amorphous InGaZnO4 (cooled at 3 K/ps), O atom (neighbours Ga at 1.89 Å (which has 5 O), Ga at 2.04 Å (5 O), Zn at 2.10 Å (4 O), In at 2.23 Å (6 O)), defect-free, quenched sample 3, 1 eV broadening, energy scale calibrated to ZnO's measured peak | r2SCAN with half a core hole (remark: not checked against measurements; a learned potential made the glass) | cross section at the 1st of 3 maxima in the O K-edge NEXAFS spectrum: 1.21 Mb | σ_abs at O K-edge peak 2 of 3: 1.03 Mb | O K-edge XANES intensity at the top of peak 3 of 3 (as a cross section): 0.80 Mb